Calculated properties

| Compound | System | Functional | Remark | E_B(Zr 3d5/2) (adsorbate-free surface E_vac = 0, calibrated to one experimental line) [eV] |
|---|---|---|---|---|
| hydroxylated monoclinic ZrO2 (-111) facet with 4.5 μ-OH groups per nm² | Zr atom (in C9H17N2O3Zr; bonded to 2 N and 3 C, and to 2 O of the surface) of the adsorbed product of the step O-Zr(C5H5)(NMe2)2* + O3 → O-Zr(NMe2)2(C5H5O3)* (earlier: ZrCp(NMe2)3 binds at O-H and loses NMe2 as HNMe2), surface coverage 0.75 nm⁻² | r2SCAN ΔSCF on r2SCAN+rVV10 geometries | its lab check passed, but had no case like this; its calibration, in a metal, may not carry over; the product may have lower forms; less sure for a transition metal in a compound | 185.32 |